crystal	symmetry	functional	rigidity modulus [GPa]	Young's modulus [GPa]
HfCoSi	Pnma	r2SCAN	106	266
Zr3Co4Si4	Immm	r2SCAN	95	240
Zn₈Ti₁₂N₉	P-1	r2SCAN	84	213
CuSn₂As₃	Cc	r2SCAN+rVV10	33	84
TaW	Cmmm	r2SCAN+rVV10	80	219
Li2VF6	R-3	r2SCAN+rVV10	13	35
Ho3Cu3AlSi2	Amm2	r2SCAN	65	162
Sc3Ti4WN8	Cm	r2SCAN	167	414
TiSnO₄	P2/c	r2SCAN+rVV10	98	256
NiPtGe	P4/nmm	r2SCAN	44	124
NiB36N36	C2/m	r2SCAN+rVV10	93	228
ThCo₃	Pnma	r2SCAN	33	91
Li₂TeO₄	P4₁22	r2SCAN+rVV10	47	117
Li4Ru6Ga2Al5	I4/mmm	r2SCAN	46	111
Ru₂PtGa₄	I4/mmm	r2SCAN	64	172
Ca₄Si₃B₂₁	Cmmm	r2SCAN	79	197